{"formula": "gas-phase ion-pair formation e⁻ + WF6(PMe3) → WF6⁻ + PMe3⁺ + e⁻", "xc": "ωB97M-V//ωB97X-D3(BJ)", "remark": "not checked against measurements", "thermochemical threshold at 0 K [eV]": 5.23}
{"formula": "a-InGaZnO (In:Ga:Zn = 2:1:3)", "case": "In atom (neighbours O at 2.15, 2.20, 2.20 and 2.30 Å; nearest metal Zn at 2.64 Å; 3.83 Å from the defect) with the most spin in its sphere at an O vacancy (charge +1; the missing O was bonded to 3 In and 1 Zn; nearest metals In at 2.3 Å, In at 2.4 Å, Zn at 2.5 Å, In at 2.8 Å and Ga at 3.0 Å)", "xc": "HSE06 on r²SCAN geometries", "remark": "not checked against measurements; a learned potential made the glass; this method's Ga and In couplings were 30 to 70% too small in two measured radicals; the isotropic part lacks core polarization; this form is never the stable one in HSE06", "isotropic ¹¹⁵In HFCC [MHz]": 5116, "¹¹⁵In hyperfine coupling tensor principal component (smallest in magnitude) [MHz]": 5003, "principal value of A(¹¹⁵In) with the second-largest magnitude [MHz]": 5005, "principal ¹¹⁵In hyperfine coupling constant of greatest magnitude [MHz]": 5340}
{"formula": "α-quartz SiO2", "sg": "P3221", "case": "Nb on Si's site, charge 0, spin 1/2, about C2 symmetry, nucleus: Si with 4 O at 1.60 to 1.62 Å, 3.22 Å from the atom with the most spin, mean of 2 alike", "xc": "DD-PBE0 on HSE06 geometries", "atomic spin population (Voronoi partitioning) [electrons]": 0.002}
{"formula": "Ga-Zn-O in the amorphous phase (Ga:Zn at. ratio 1:5)", "case": "Zn atom (neighbours O at 1.91, 1.98 and 2.00 Å; nearest metal Zn at 2.84 Å; 2.47 Å from the defect) at an O vacancy (charge +1; the missing O was bonded to 4 Zn; nearest metals Zn at 1.8 Å, Zn at 2.1 Å, Zn at 2.3 Å, Zn at 2.5 Å and Zn at 3.4 Å)", "xc": "LAK on r²SCAN geometries", "remark": "not checked against measurements; a learned potential made the glass; the isotropic part lacks core polarization; this form is never the stable one in HSE06", "a_iso(⁶⁷Zn) [MHz]": 63.1, "⁶⁷Zn HFC tensor principal value of least magnitude [MHz]": 55.4, "intermediate-magnitude principal component of the zinc-67 hyperfine interaction [MHz]": 58.5, "principal ⁶⁷Zn hyperfine coupling constant of largest magnitude [MHz]": 75.3}
{"formula": "dissociative electron ionisation of an isolated GaFBr₂ molecule into GaFBr⁺, atomic bromine and 2 outgoing electrons", "xc": "PBE0-D3(BJ)//ωB97X-D3(BJ)", "remark": "not checked against measurements", "thermochemical threshold at 0 K [eV]": 11.94}
{"formula": "reaction RuCp2* → Ru(cyclo[CCHCHCHCH])(Cp)* + H* on Ru(0001) precovered with 7.5 H per nm²", "case": "supercell area of 1.59 nm²", "xc": "harmonic transition-state theory on RPBE//rev-vdW-DF2", "remark": "may be too fast, as any rise to the separated fragments isn't counted; the reactant is unbound in this method, so this means little", "log10 of the rate constant of the forward reaction in s⁻¹ at 200 °C": 11.9, "log10 of the rate constant of the forward reaction in s⁻¹ at 300 °C": 12.1, "log10 of the rate constant of the forward reaction in s⁻¹ at 400 °C": 12.2}
{"formula": "Co(iPr-amd)2 adsorbed on Si-terminated CoSi2(111) precovered with 5.4 Cl per nm²", "case": "1.49 nm² cell, iPr-amd: N,N'-diisopropylacetamidinate", "xc": "RPBE//rev-vdW-DF2", "remark": "the same calculation in rev-vdW-DF2 missed its lab check on clean surfaces; includes a transfer of charge that depends on the cell, and is probably overstated; may be bound too weakly, as this method favours another spin; it binds differently on the clean surface", "weakening of adsorption relative to the clean surface (positive if weaker) [eV]": -1.35}
{"formula": "gas-phase reaction Bi(NEtMe)3 → Bi(NHMe)(NEtMe)2 + C2H4", "xc": "transition-state theory on ωB97M-V//PBE0-D3(BJ)", "remark": "not checked against measurements", "log10 k_uni (s⁻¹) in the high-pressure limit at 200 °C": -15.5, "log10 k_uni (s⁻¹) in the high-pressure limit at 300 °C": -10.5, "log10 k_uni (s⁻¹) in the high-pressure limit at 400 °C": -7.0}
{"formula": "the gas-phase dissociative electron attachment e⁻ + SnMe3(NMe2) → SnMe2(NMe2) + CH3⁻", "xc": "B2GP-PLYP-D3(BJ)//ωB97X-D3(BJ)", "remark": "not checked against measurements", "thermochemical threshold at 0 K [eV]": 2.79}
{"formula": "anatase (titania)", "case": "N_O–Hᵢ pair, charge +1, spin 1/2, about Cs symmetry, nucleus: Ti with 5 O at 1.87 to 1.99 Å and 1 N at 2.07 Å, 2.07 Å from the atom with the most spin, mean of 2 alike", "xc": "r²SCAN on HSE06 geometries", "remark": "this charge is never the stable one; in a test radical the isotropic part was over 25% off the all-electron value", "isotropic part of the ⁴⁷Ti hyperfine tensor [MHz]": 5.05, "⁴⁷Ti anisotropic hyperfine coupling b (A∥ = a + 2b) [MHz]": 0.22}
{"formula": "periodic (001) heterostructure of rutile-structured TiO₂ and ZrO₂", "case": "7 and 1 cation planes in turn, stress-free, space group Pmna, the ideal rutile cell's axes a ≤ b, single domain at 0 K and fixed strain", "xc": "DFT-LDA", "remark": "the same calculation in r2SCAN+rVV10 missed its lab check; one mode may be slightly unstable; undoped rutile TiO2 comes out much too soft", "isotropic average of the static dielectric tensor": 176, "out-of-plane static dielectric constant": 235, "ε_s along a": 146, "ε_b(0)": 146, "static k value in the c direction": 235}
{"formula": "alpha-AlF₃(112̄0)", "case": "reaction Al* + 3 F* + 2 Hacac(g) → Al vacancy + AlF(acac)2(g) + 2 HF(g) at a top Al atom (originally bonded to 5 F), 1.39 nm² supercell", "xc": "r²SCAN+rVV10", "remark": "this method missed its lab check on which materials etch", "overall ΔE per removed atom [eV]": 3.17}
{"formula": "gas-phase reaction HfCp2Me2 + HF → HfCpMe2F + CpH", "xc": "PBE0-D3(BJ)", "imaginary frequency of the transition state (absolute value) [cm^-1]": 610, "internuclear distance of the partially broken F-H bond in the activated complex [Å]": 1.132, "internuclear distance of the partially broken Hf-C bond in the activated complex [Å]": 3.689, "C···H separation in the TS structure for the nascent bond [Å]": 1.439, "Hf···F separation in the TS structure for the nascent bond [Å]": 2.147}
{"formula": "aluminum nitride", "sg": "P6₃mc, no. 186", "case": "ordered S-for-N substitution (1 per 8 N sites), WZ structure, P3m1 Al₈N₇S cell, charge state q = 0, (101̄0)[1̄21̄0] shear loading, other σ_ij = 0", "xc": "r²SCAN", "remark": "run without spin, though a magnetic state lies lower at the highest stress", "strain along the plane normal under 21% shear [%]": 2.9, "strain along the plane normal under 22.8% shear [%]": 3.3, "strain along the plane normal under 24.5% shear [%]": 3.5, "strain along the plane normal under 28% shear [%]": 4.0}
{"formula": "GaN(0001), with three Cl for every four top Ga atoms", "case": "band of the Ga-Cl stretch of Cl bonded to Ga (mixed with the motion of the slab's own bonds; 3 modes per cell), 1.0 nm² surface cell", "xc": "r²SCAN+rVV10", "remark": "the slab has an unscreened polarization field; less sure, as it couples to atoms that were held", "harmonic freq. (intensity-weighted avg.) [cm^-1]": 406}
{"formula": "Al₂Lu", "sg": "Fd3̄m, no. 227", "case": "Clᵢ", "xc": "RPBE", "remark": "not checked against measurements", "formation energy relative to the most stable Cl site in the extreme Al-rich limit, where a native defect has zero formation energy [eV]": 2.22, "formation energy relative to the most stable Cl site in the extreme Lu-rich limit, where a native defect has zero formation energy [eV]": 1.55, "formation energy relative to the most stable Cl site, at the midpoint of the chemical potential range [eV]": 1.22}